Calculated properties

Task: estimate the r²SCAN result for HfWRu (P4mm).
Answer: total magnetic moment per atom 0.0 Bohr magnetons per atom

Task: estimate the HSE result for KCaZnTa2N5 (Cc).
Answer: total magnetic moment per atom 0.0 Bohr magnetons per atom